PBEsol predicts that a NbSeI(110) slab [No. 216] (9.4 Å thick film) has an electronic density of states near the Fermi level (within about 0.2 eV) of 0.643 states/eV per atom.

r²SCAN gives Mg2IrSi2 [No. 127] a unit-cell parameter a of 6.216 Å and a c of 4.162 Å.

PBEsol predicts that Ru_Rh in ordered RhGa0.25Al0.75 [No. 123] (on 1 of 16 sublattice sites) has a substitution energy of 0.34 eV.

BLYP+D3 predicts that CdZn5Te6 [No. 115] has a computed largest gap near EF of 1.057 eV and a computed ε(lowest unoccupied) − ε(highest occupied) of 1.057 eV.